Calculated properties

We ran PBE0-D3(BJ) on r2SCAN+rVV10 geometries on one N2 molecule in OSG (SiCOH) with two methyl groups per three Si atoms (modeled as Si27C18O45H54) (min.-energy site, 1 cell, d(center–nearest atom) = 3.12 Å in pristine glass, min. contact d(N···H) = 2.66 Å) (remark: not checked against measurements; the glass is a bond-switching model) and found that its solution energy (relative to the free gas, negative if bound) is -0.27 eV.
When a Cu_{i} center in NbN in P-6m2, no. 187 is calculated with RPBE on r2SCAN geometries (remark: not checked against measurements), the heat of solution of Cu from bulk copper is 6.88 eV.
We ran PBEsol on r2SCAN geometries on a Cu_{Si} center in TaSi2 in P6222, no. 180 (remark: not checked against measurements) and found that its Cu impurity formation energy, referenced to bulk Cu and bulk Si is 0.92 eV.
We ran PBEsol on r2SCAN geometries on an extra Cu atom in amorphous Na2Si2O5 (charge +2, Fermi level at mid-gap, mean over cells' lowest sites) (remark: not checked against measurements; a learned potential made the glass) and found that its heat of solution relative to bulk Cu is 2.42 eV and its dissolution energy with respect to a free Cu atom is -1.65 eV.
When the V_Al–N complex in AuAl2 in Fm-3m, no. 225 (N coordinated by 4 Al, one Au displaced from its lattice site onto the Al sublattice, vacancy formation energy included, N from NH3 releasing H2, elemental Al reference) is calculated with PBEsol on rescaled r2SCAN geometries (remark: not checked against measurements), the solution energy without ZPE correction is 2.98 eV and the solution energy including r2SCAN zero-point energy is 2.56 eV.
We ran PBEsol on rescaled r2SCAN geometries on the V_Al–B complex in NiAl in Pm-3m, no. 221 (B coordination: 8 Ni + 6 Al, vacancy E_f included, reference states: α-B (rhombohedral) and pure Al) (remark: not checked against measurements) and found that its solution energy without ZPE correction is 2.12 eV.
When an interstitial Rh in 42% H a-SiC:H (q = +3, midgap Fermi level, mean over the most stable site in each supercell) is calculated with DD-PBE0 on r2SCAN geometries (remark: not checked against measurements; the glass is a bond-switching model), the dissolution energy with respect to a free Rh atom is 0.79 eV.
We ran PBEsol on rescaled r2SCAN geometries on the V_Ru–N complex in RuAl in Pm-3m, no. 221 (2 Al and 3 Ru around the N atom, energy to form the vacancy counted, N2 gas as the N source, removed Ru placed in a pure Ru reservoir) (remark: not checked against measurements) and found that its solution energy without ZPE correction is 1.85 eV and its solution energy including r2SCAN zero-point energy is 1.89 eV.
When the N–vacancy complex in Hf in P63/mmc, no. 194 (nitrogen uptake from gaseous N2 at a site bordered by 5 Hf, counting the cost of creating the vacancy) is calculated with PBEsol on rescaled r2SCAN geometries (remark: not checked against measurements; a site further from the vacancy may bind it more), the solution energy without ZPE correction is -1.24 eV and the solution energy including r2SCAN zero-point energy is -1.23 eV.
We ran DFT-r2SCAN on an extra Co atom in hydrogenated amorphous silicon carbonitride (SiCN:H) with 39% H (charge +2, Fermi level at mid-gap, mean over cells' lowest sites) (remark: not checked against measurements; the glass is a bond-switching model; the glass settled further in some cells) and found that its heat of solution relative to bulk Co is 4.20 eV and its dissolution energy with respect to a free Co atom is -0.43 eV.
When Mo on Cu's site in CuAl2 in I4/mcm (rich limits set by the pure elements or spontaneous vacancies, ignoring other compounds) is calculated with optB86b-vdW on r2SCAN geometries (remark: not checked against measurements), the defect formation energy of dissolved Mo, Cu-rich chemical potentials, bulk Mo reference is 1.18 eV and the defect formation energy of dissolved Mo, Al-rich chemical potentials, bulk Mo reference is 0.70 eV.
We ran r2SCAN on r2SCAN+rVV10 geometries on one He atom in amorphous ZrO2 (at one cell's lowest site, centred 2.34 Å from the nearest atom of the undisturbed glass, closest contact He to O 2.43 Å) (remark: not checked against measurements; a learned potential made the glass) and found that its solution energy (relative to the free gas, negative if bound) is 0.27 eV.